- gas-phase ligand exchange Pt(acac)2 + AlI3 → Pt(acac)I + Al(acac)I2, acac: acetylacetonate: ωB97X-D3(BJ) Pt-I bond length in the first product (bond formed by the reaction) 2.49 Å, Mayer bond order of the first product's new platinum–iodine bond 1.05, Hirshfeld partial charge on the Pt atom of the first product 0.19 e, length of the newly formed Al–O bond in the second product 1.80 Å, Mayer bond order (MBO) of the newly formed Al–O bond in the second product 1.59, Hirshfeld charge of the aluminum atom in the second product 0.38 e